{"compound": "Ag2MnGeSe4", "space_group": "Pmn2_1", "method": "r²SCAN+rVV10", "mean Bader basin volume (Ag) [Å³]": 23.2, "mean Bader basin volume (Mn) [Å³]": 15.4, "mean Bader basin volume (Ge) [Å³]": 15.8, "mean Bader basin volume (Se) [Å³]": 30.6}
{"compound": "Li2GdIO6", "space_group": "R-3", "method": "r2SCAN meta-GGA", "elastic constant (C15) [GPa]": -21.9}
{"compound": "C9H8O", "space_group": "P2_1/c", "method": "r²SCAN+rVV10", "nearest neighbours (C–H) [Å]": 1.08, "nearest neighbours (C–O) [Å]": 1.22, "nearest neighbours (C–C) [Å]": 1.35}
{"compound": "Sc6GaSn2", "space_group": "P-62m", "method": "r2SCAN meta-GGA", "shear modulus [GPa]": 45.5, "Young's modulus [GPa]": 113, "Poisson ratio": 0.24, "density [g/cm³]": 4.62, "hydrostatic bulk modulus [GPa]": 73.0, "universal anisotropy index": 0.26}
{"compound": "AgBiPdF6", "space_group": "P4_2nm", "method": "HSE06 hybrid DFT", "computed least direct gap [eV]": 3.08}
{"compound": "Tl2NpI2Br4", "space_group": "C2/m", "method": "r²SCAN+rVV10 shifted to the HSE06 gap", "refractive index at long wavelengths": 2.11, "electronic permittivity": 4.43, "refractive index at 589 nm": 2.21, "birefringence at long wavelengths": 0.039, "birefringence at 589 nm": 0.063, "onset of direct absorption at 1 per μm [eV]": 2.77}
{"compound": "magnesium hafnate", "space_group": "R-3", "method": "r2SCAN meta-GGA", "elastic constant (C15) [GPa]": -11.9}
{"compound": "Ba2Ta3WO12", "space_group": "R-3m", "method": "r²SCAN+U", "bulk over shear modulus": 1.30, "longitudinal sound speed [km/s]": 5.41, "transverse sound speed [km/s]": 3.33, "mean sound speed [km/s]": 3.68, "Debye temperature [K]": 438, "minimum lattice thermal conductivity [W/(m K)]": 1.1}
{"compound": "SrPbIn2I6", "space_group": "R3", "method": "r²SCAN+rVV10", "mean Bader basin volume (Sr) [Å³]": 20.7, "mean Bader basin volume (Pb) [Å³]": 27.0, "mean Bader basin volume (In) [Å³]": 33.8, "mean Bader basin volume (I) [Å³]": 54.4}
{"compound": "NbPd2Pt5", "space_group": "I4/mmm", "method": "r2SCAN meta-GGA", "mean interband ε2 from 800 to 2500 nm": 73}
{"compound": "Zr2Ni2Zn", "space_group": "Immm", "method": "r2SCAN meta-GGA", "remark": "metallic, and in good metals electrons carry most of the heat", "bulk over shear modulus": 2.81, "longitudinal sound speed [km/s]": 5.32, "transverse sound speed [km/s]": 2.61, "mean sound speed [km/s]": 2.93, "Debye temperature [K]": 348, "minimum lattice thermal conductivity [W/(m K)]": 0.93}
{"compound": "HfTaPt4", "space_group": "C2/m", "method": "r2SCAN meta-GGA", "bulk modulus [GPa]": 235}
{"compound": "MgGaSb", "space_group": "Pnma", "method": "r2SCAN meta-GGA", "reflectance (450 nm) [%]": 64, "reflectance (550 nm) [%]": 66, "reflectance (633 nm) [%]": 63, "reflectance (650 nm) [%]": 62}
{"compound": "BaSr2WO6", "space_group": "P2_1/c", "method": "r2SCAN meta-GGA", "hole mass (at 7° from the normal to the ab plane) [m_e]": 3.3, "hole mass (along b) [m_e]": 5.0, "hole mass (at 7° from a) [m_e]": 8.7}
{"compound": "VCrCoGa", "space_group": "F-43m", "method": "r2SCAN meta-GGA", "reflectance (450 nm) [%]": 60, "reflectance (550 nm) [%]": 57, "reflectance (633 nm) [%]": 54, "reflectance (650 nm) [%]": 53}
{"compound": "CrGe2F6", "space_group": "C2/c", "method": "r²SCAN+U+rVV10", "electrons per atom (filled shells, Cr 3d)": 4.3, "band centre from the valence band top (filled shells, Cr 3d) [eV]": -1.16, "electrons per atom (filled shells, Ge 4s)": 1.7, "band centre from the valence band top (filled shells, Ge 4s) [eV]": -5.08, "electrons per atom (filled shells, Ge 4p)": 1.0, "band centre from the valence band top (filled shells, Ge 4p) [eV]": -4.38}
{"compound": "Ba3MgU2O9", "space_group": "P-3m1", "method": "r²SCAN+U", "shear modulus [GPa]": 60.5, "Young's modulus [GPa]": 155, "Poisson ratio": 0.28, "density [g/cm³]": 7.46, "hydrostatic bulk modulus [GPa]": 118, "universal anisotropy index": 0.01}
{"compound": "C19H17ClO", "space_group": "P2_1", "method": "r²SCAN+rVV10", "mean Bader charge (C) [e]": 0.02, "mean Bader charge (H) [e]": 0.06, "mean Bader charge (O) [e]": -1.16, "mean Bader charge (Cl) [e]": -0.26}
{"compound": "Hf2AgIn3", "space_group": "P4/mmm", "method": "r2SCAN meta-GGA", "nearest neighbours (Ag–In) [Å]": 3.00, "nearest neighbours (Hf–In) [Å]": 3.10}
{"compound": "18H-carborundum", "lab value": "SiC (hexagonal, P63mc): band gap 3.26 eV", "method": "r²SCAN + spin-orbit coupling", "r2SCAN gap with the coupling [eV]": 2.36}
{"compound": "UCr2Si2", "space_group": "I4/mmm", "method": "r2SCAN meta-GGA", "colour CIELAB (L*)": 76, "colour CIELAB (a*)": 0.00, "colour CIELAB (b*)": 3, "colour CIELAB (C*)": 3}
{"compound": "Hf2FePdBi2", "space_group": "I-42d", "method": "r2SCAN meta-GGA", "volume [Å³ per atom]": 21}
{"compound": "W10GeSi5", "space_group": "I422", "method": "r2SCAN meta-GGA", "computed band gap [eV]": 0.0}
{"compound": "FeAt2", "space_group": "Ibam", "method": "r²SCAN+rVV10 shifted to the HSE06 gap", "refractive index at 589 nm (along a)": 2.63, "refractive index at 589 nm (along b)": 2.61, "refractive index at 589 nm (along c)": 2.82}